Compound, Space group, Case, Theory, Remark, Defect formation energy [eV]
Ge₇C, Imm2, "neutral Cuᵢ center, 32-atom simulation cell, C-rich chemical potentials", DFT-LDA, doubtful: it includes the strain energy of another functional's geometry, 0.64
NbRuGe, P6̄m2, "neutral V(Ru) center, 36-atom supercell, elemental reference states", GGA-PBEsol, doubtful, 2.37
Ga₅AlN₅As, Cm, "neutral V(N) center (site 2 of 5), 36-atom supercell, elemental reference states", r2SCAN meta-GGA, -, 3.56
Hf₂Nb₂CN₃, P4/mmm, "neutral Nb(Hf) center (next to 2 C and 4 N), 32-atom supercell, elemental reference states", r2SCAN+SOC, doubtful: it includes the strain energy of another functional's geometry, 1.17
MgIrZn, C2/m, "neutral Ir-on-Mg antisite, 36-atom cell, from the pure elements", HSE06 hybrid DFT, doubtful: it includes the strain energy of another functional's geometry, 1.89
Zn₂PBr, I4̄2d, "neutral V(Zn) center, 32-atom supercell, elemental reference states", DFT-LDA, doubtful: it includes the strain energy of another functional's geometry, 1.79
CaAlAsO, P6₃mc, "neutral Arᵢ center, 32-atom supercell, elemental reference states", r2SCAN meta-GGA, -, 3.95
LaTl₂P₂S₇, C2/m, "neutral Cuᵢ center, 24-atom supercell, elemental reference states", r2SCAN meta-GGA, -, 1.55
Ta₃Nb₃AsP₅, P1, "neutral V(Ta) center (next to 2 As and 4 P), 48-atom supercell, elemental reference states", r2SCAN meta-GGA, -, 3.90
MgScZn₃, P2₁/m, "neutral Scᵢ center, 40-atom supercell, elemental reference states", DFT-LDA, doubtful: it includes the strain energy of another functional's geometry, 0.84
TiCoSn, P6₃/mmc, "neutral V(Co) center, 36-atom supercell, elemental reference states", PET-OMat-S (machine-learned potential), -, 0.26
Cd₃HgSe₂Te₂, Pm, "neutral Hg(Cd) center (site 3 of 3), 32-atom supercell, elemental reference states", GGA-PBEsol, -, 0.54
HgO (mercuric oxide), C2/c, "neutral Hᵢ center, 36-atom simulation cell, Hg-rich chemical potentials", PET-MAD-S 1.6 (machine-learned potential), doubtful: it includes the strain energy of another functional's geometry, -0.34
ScAuO3, Cmmm, "neutral Sc-on-Au antisite (site 1 of 2), 30-atom cell, from the pure elements", HSE06 hybrid DFT, doubtful: it includes the strain energy of another functional's geometry, -9.73
YNi4In, F-43m, "neutral N interstitial, 24-atom cell, from the pure elements", GGA-PBEsol, -, 0.65
Ca3Pd2, P4/mbm, "neutral B interstitial, 30-atom cell, Ca-rich", HSE06 hybrid DFT, doubtful: it includes the strain energy of another functional's geometry, 1.59
SrMg₂PtIn, I4mm, "neutral V(Sr) center, 25-atom supercell, elemental reference states", HSE06 hybrid DFT, doubtful: it includes the strain energy of another functional's geometry, 1.84
InGa6P7, P1, "neutral In interstitial, 28-atom cell, from the pure elements", r2SCAN meta-GGA, doubtful, 4.70
GaAlSe3, -, "neutral Al-on-Ga antisite in a sheet, 30-atom cell, from the pure elements", DFT-LDA, doubtful: it includes the strain energy of another functional's geometry, -0.74
Ti₂MoPd, Fm3̄m, "neutral V(Pd) center, 32-atom supercell, elemental reference states", PET-OMAD-S (machine-learned potential), -, 3.21
ScZrIrAg, F4̄3m, "neutral V(Ag) center, 32-atom supercell, elemental reference states", GGA-PBEsol, -, 0.35
CdS (cadmium sulfide), P1, "neutral V(Cd) center (site 3 of 6), 36-atom simulation cell, Cd-rich chemical potentials", GGA-PBEsol, -, 4.11
BaAg₂Al₂, I4/mmm, "neutral V(Ag) center, 25-atom supercell, elemental reference states", MACE-MPA-0 (machine-learned potential), -, 0.87
IrPt₃, Pm3̄m, "neutral Ir(Pt) center, 32-atom simulation cell, Ir-rich chemical potentials", MACE-MPA-0 (machine-learned potential), -, 0.14
YMo₂Si₂C, P4/mmm, "neutral V(Y) center, 48-atom supercell, elemental reference states", r2SCAN+D3(BJ)-ATM, -, 4.90
TiTe₂ (titanium ditelluride), R3̄m, "neutral Te(Ti) center, 36-atom simulation cell, Ti-rich chemical potentials", r2SCAN+D3(BJ), -, 4.70
LiVF₆, C2/m, "neutral Vac(F) center (site 1 of 2), 32-atom supercell, elemental reference states", GGA-PBEsol, -, 3.01
TiAl (titanium aluminide), I4₁/amd, "neutral V(Al) center, 36-atom simulation cell, Ti-rich chemical potentials", MACE-MPA-0 (machine-learned potential), -, 1.91
MgVO₂, C2/m, "neutral Liᵢ center, 32-atom supercell, elemental reference states", r2SCAN+D3(BJ)-ATM, -, 5.24
ZnIn₂, Fm3̄m, "neutral Oᵢ center, 24-atom simulation cell, Zn-rich chemical potentials", GGA-PBEsol, -, -1.38
Na4CdAs2, R-3m, "neutral Na vacancy (10-fold site), 28-atom cell, from the pure elements", r2SCAN+rVV10, doubtful: it includes the strain energy of another functional's geometry, 2.05
VIr₂Co, P4/mmm, "neutral Vac(Ir) center, 32-atom supercell, elemental reference states", HSE06 hybrid DFT, doubtful: it includes the strain energy of another functional's geometry, 3.51